DFT results

## tetragonal Ag2HgGeTe4(100) slab in No. 121, 6.3 Å film
r²SCAN results
average nearest-neighbor distance: 2.611 Å
height difference between the highest and lowest nuclei in the film: 6.470 Å
minimum distance between any two atoms: 2.519 Å

## tetragonal Cu2Al5(101) slab in No. 139, 8.3 Å film
r²SCAN results
average nearest-neighbor distance: 2.591 Å
height difference between the highest and lowest nuclei in the film: 7.523 Å
minimum distance between any two atoms: 2.425 Å

## wolframite InNbO4(010) slab, 11.6 Å film
HSE06 results
average nearest-neighbor distance: 1.929 Å
height difference between the highest and lowest nuclei in the film: 10.20 Å
minimum distance between any two atoms: 1.852 Å

## monoclinic Sb5Se5S2(100) slab in No. 12, 6.6 Å film
PBEsol results
average nearest-neighbor distance: 2.683 Å
height difference between the highest and lowest nuclei in the film: 6.332 Å
minimum distance between any two atoms: 2.587 Å

## rhombohedral NiCu3Al3(11-20) slab in No. 160, 6.7 Å film
r²SCAN results
average nearest-neighbor distance: 2.450 Å
height difference between the highest and lowest nuclei in the film: 5.605 Å
minimum distance between any two atoms: 2.332 Å

## hexagonal CaPtP(11-20) slab in No. 187, 22.1 Å film
r²SCAN results
average nearest-neighbor distance: 2.564 Å
height difference between the highest and lowest nuclei in the film: 20.46 Å
minimum distance between any two atoms: 2.258 Å

## Ca3Mg2Ga in Cmmm, (010) surface, 16.1 Å film
r²SCAN results
average nearest-neighbor distance: 3.224 Å
height difference between the highest and lowest nuclei in the film: 13.77 Å
minimum distance between any two atoms: 3.099 Å

## orthorhombic ScRhAs(001) slab in No. 62, 3.7 Å film
r²SCAN results
average nearest-neighbor distance: 2.509 Å
height difference between the highest and lowest nuclei in the film: 2.268 Å
minimum distance between any two atoms: 2.405 Å

## hexagonal Y3NiCu2Al3(10-10) slab in No. 189, 6.0 Å film
r²SCAN results
average nearest-neighbor distance: 2.616 Å
height difference between the highest and lowest nuclei in the film: 4.669 Å
minimum distance between any two atoms: 2.504 Å

## orthorhombic TiSe(110) slab in No. 62, 7.5 Å film
r²SCAN results
average nearest-neighbor distance: 2.487 Å
height difference between the highest and lowest nuclei in the film: 7.926 Å
minimum distance between any two atoms: 2.429 Å

## monoclinic In4AlP2Sb3(100) slab in No. 5, 4.9 Å film
r²SCAN results
average nearest-neighbor distance: 2.555 Å
height difference between the highest and lowest nuclei in the film: 2.974 Å
minimum distance between any two atoms: 2.320 Å

## monoclinic ZrS2Br2 in No. 12, freestanding sheet, 2 layers
HSE06+D3 results
average nearest-neighbor distance: 2.417 Å
geometric thickness (center to center of the outermost atoms): 10.68 Å
average interlayer spacing: 6.735 Å

## tetragonal SmB2C2(101) slab in No. 127, 7.6 Å film
PBEsol results
average nearest-neighbor distance: 1.704 Å
height difference between the highest and lowest nuclei in the film: 6.480 Å
minimum distance between any two atoms: 1.454 Å

## monoclinic Pt6Ag5(100) slab in No. 12, 7.4 Å film
r²SCAN results
average nearest-neighbor distance: 2.718 Å
height difference between the highest and lowest nuclei in the film: 6.353 Å
minimum distance between any two atoms: 2.643 Å

## Zr2IrPtSi2 in Pmn21, (100) surface, 5.8 Å film
r²SCAN results
average nearest-neighbor distance: 2.498 Å
height difference between the highest and lowest nuclei in the film: 4.303 Å
minimum distance between any two atoms: 2.302 Å

## tetragonal Ru4RhAl5(110) slab in No. 83, 9.4 Å film
r²SCAN results
average nearest-neighbor distance: 2.516 Å
height difference between the highest and lowest nuclei in the film: 8.243 Å
minimum distance between any two atoms: 2.465 Å

## TaNb2Co9, film, in (0001) orientation,, about 12 Å thick (on the ordered crystal's own axes), with Ir for the outermost Co
PBEsol results
average nearest-neighbor distance: 2.492 Å
geometric thickness (center to center of the outermost atoms): 10.47 Å
nearest-neighbour distance from a substitution site to the rest of the slab: 2.546 Å

## tetragonal HfNb2N(100) slab in No. 129, 4.9 Å film
r²SCAN results
average nearest-neighbor distance: 2.251 Å
height difference between the highest and lowest nuclei in the film: 3.161 Å
minimum distance between any two atoms: 2.003 Å

## trigonal InAlAsSb(11-20) slab in No. 156, 10.8 Å film
HSE06 results
average nearest-neighbor distance: 2.577 Å
height difference between the highest and lowest nuclei in the film: 9.750 Å
minimum distance between any two atoms: 2.402 Å

## Ta5WMo4 in P4/mmm, (110) surface, 9.0 Å film
r²SCAN results
average nearest-neighbor distance: 2.732 Å
height difference between the highest and lowest nuclei in the film: 6.794 Å
minimum distance between any two atoms: 2.705 Å

## hexagonal BaCaNi4Ge2(11-20) slab in No. 187, 4.1 Å film
r²SCAN results
average nearest-neighbor distance: 2.454 Å
height difference between the highest and lowest nuclei in the film: 2.755 Å
minimum distance between any two atoms: 2.288 Å

## Ta5W4Zn, film, in (101) orientation,, about 13 Å thick ({510} on the underlying cubic axes), with Nb for the outermost Ta
PBEsol results
average nearest-neighbor distance: 2.700 Å
geometric thickness (center to center of the outermost atoms): 11.67 Å
nearest-neighbour distance from a substitution site to the rest of the slab: 2.592 Å

## hexagonal Fe3Al2Si(10-10) slab in No. 194, 4.1 Å film
r²SCAN results
average nearest-neighbor distance: 2.431 Å
height difference between the highest and lowest nuclei in the film: 2.692 Å
minimum distance between any two atoms: 2.292 Å

## orthorhombic MgY3Pd2CuAl2(110) slab in No. 38, 5.7 Å film
r²SCAN results
average nearest-neighbor distance: 2.649 Å
height difference between the highest and lowest nuclei in the film: 4.924 Å
minimum distance between any two atoms: 2.463 Å